- Hf7P4 (space group C2/m): DFT (r2SCAN) μ0M 0.027 T, electron spin polarisation at εF 11 %
- WPt12In3 (space group No. 123): DFT (r2SCAN) μ0M 0.007 T, electron spin polarisation at εF 9 %
- Tl3Sc2CrTe6 (space group No. 12): r2SCAN+rVV10 μ0M 0.099 T, electron spin polarisation at εF 77 %
- TiTaCo2 (space group P4/mmm): DFT (r2SCAN) μ0M 0.59 T, electron spin polarisation at εF 74 %
- MgCoMn3O8 (space group No. 166): r2SCAN+U μ0M 0.49 T
- Fe3Rh4Ge (space group No. 123): DFT (r2SCAN) μ0M 0.43 T, electron spin polarisation at εF -37 %
- Rb3Pu3TaSe8 (space group No. 166): r2SCAN+rVV10 μ0M 0.39 T, electron spin polarisation at εF 100 %
- FeTi3S6 (space group No. 148): DFT (r2SCAN) μ0M 0.15 T, electron spin polarisation at εF -47 %; vs measured: FeTi3S6 (phase not stated): saturation moment per atom = 0.21 μB (saturation moment, per intercalated metal atom)
- Ni4Pd5Cu (space group No. 123): DFT (r2SCAN) μ0M 0.45 T, electron spin polarisation at εF -74 %
- Ni13Cu3 (space group No. 38): DFT (r2SCAN) μ0M 0.60 T, electron spin polarisation at εF -74 %
- Ni5Ir3 (space group P4/mmm): DFT (r2SCAN) μ0M 0.47 T, electron spin polarisation at εF -59 %
- In2GaTiBr6 (space group P-1): r2SCAN+U+rVV10 μ0M 0.037 T
- Zr2TiNb (space group No. 225): DFT (r2SCAN) μ0M 0.10 T, electron spin polarisation at εF 24 %
- Sr5Ca3Mn5Ti3O24 (space group No. 1): r2SCAN+U μ0M 0.079 T
- CaFe2Ni3 (space group No. 191): DFT (r2SCAN) μ0M 1.03 T, electron spin polarisation at εF -37 %
- RbLiCrCl6 (space group No. 5): r2SCAN+U+rVV10 μ0M 0.096 T
- ThPuCl6 (space group No. 148): r2SCAN+rVV10 μ0M 0.29 T
- Ca3Y (space group No. 129): DFT (r2SCAN) μ0M 0.037 T, electron spin polarisation at εF -23 %
- V3SI3Br4 (space group No. 8): r2SCAN+U+rVV10 μ0M 0.22 T
- Mn3Cr3S8 (space group No. 166): DFT (r2SCAN) μ0M 0.58 T, electron spin polarisation at εF 100 %
- ScMgRu4Ga2 (space group P4/mmm): DFT (r2SCAN) μ0M 0.18 T, electron spin polarisation at εF -37 %
- PtCrO4 (space group No. 109): DFT (r2SCAN) μ0M 0.38 T, electron spin polarisation at εF 100 %
- Zr12Co5Bi (space group No. 71): DFT (r2SCAN) μ0M 0.13 T, electron spin polarisation at εF 32 %
- K5AmMo4O16 (space group No. 10): DFT (r2SCAN) μ0M 0.16 T
- MnBO3 (space group No. 15): r2SCAN+U μ0M 1.02 T
- Ni2Ir (space group No. 62): DFT (r2SCAN) μ0M 0.77 T, electron spin polarisation at εF -42 %
- MgP3O9 (space group Cc): DFT (r2SCAN) μ0M 0.071 T
- GdRh3 (space group No. 194): DFT (r2SCAN) μ0M 1.18 T, electron spin polarisation at εF 3 %
- Tl5Ce2Br12 (space group No. 12): r2SCAN+U μ0M 0.047 T
- Fe3Rh3Pt2 (space group Pmmm): DFT (r2SCAN) μ0M 0.34 T, electron spin polarisation at εF 7 %
- LiCrF4 (space group No. 109): r2SCAN+U μ0M 0.56 T
- FrRbAg2F5 (space group P4/mmm): DFT (r2SCAN) μ0M 0.016 T, electron spin polarisation at εF -13 %